First-principles data

Compound  Symmetry  Case  Functional  Lower local-mode energy ħω_⊥ of hydrogen transverse to the path (frozen host) [meV]  Higher vibrational energy ħω of H perpendicular to the migration path (host atoms fixed) [meV]
Ta<sub>4</sub>N<sub>3</sub>  I4/mmm, tetragonal  H hopping between interstitial positions, highest TS for 2D diffusion in the (001) plane, H coordination: 2 Ta + 1 N  r2SCAN  144  294